B2CLu (010) surface (space group #55), 13.5 Å thick film
functional: r²SCAN+D4
γ_surf: 3.23 J/m^2

Sb2SeTe2 (space group #10), isolated sheet, thickness of 2 layers
functional: HSE06+D3
cleaving energy: 0.26 J/m^2

Al2As5Ga3 (space group #12)
functional: r²SCAN
crystallographic density D_x: 5.661 g/cm³
mean distance to the closest neighbouring atom: 2.630 Å
unit-cell parameter a: 12.42 Å
b-axis lattice constant: 3.752 Å
c-axis lattice parameter: 9.277 Å
cell angle beta (conventional cell): 120.0 degrees

HfSe8Ti2V (space group #10), isolated sheet, thickness of 2 layers
functional: r²SCAN
E_vac − E_F: 5.75 eV

CaPt2Y (space group #225), Al incorporated on the Pt sublattice, 1 out of 16
functional: GGA-PBEsol
remark: doubtful
substitution energy E_sub: 1.80 eV

PdCu5Ag3 (space group Imm2)
functional: EAM (force field)
volume per atom: 14.3 Å3/atom

Mo8Pt3W (space group #10), neutral vacant Mo site (site 1 of 5), cell size N_atoms = 24
functional: GGA-PBEsol
density of states N(E) averaged over approximately E_F ± 0.4 eV: 0.887 states/eV per atom

AlB2N2P (space group I-4m2), (100) surface, 8.9 Å film
functional: TASK
CBM depth below vacuum: 3.06 eV

Fe5Ni6Cu (space group Cmmm)
functional: r²SCAN
volume per atom: 11.2 Å3/atom

strontium nitride hydride (Sr2NH) (space group #227)
functional: PET-OMAD-S (machine-learned potential)
volume per atom: 19.1 Å3/atom

β-copper(II) orthovanadate, Mn incorporated on the Cu sublattice (site 1 of 2), 1 out of 6
functional: PBEsol+DMFT
remark: not the ground state
largest persistent d-electron local moment in the paramagnet: 4.581 Bohr magnetons
largest instantaneous d-shell moment m_inst: 4.627 Bohr magnetons

Pd2Sc3 (space group #148), neutral vacant Pd site, cell size N_atoms = 30
functional: OFR2
density of states N(E) averaged over approximately E_F ± 0.4 eV: 1.095 states/eV per atom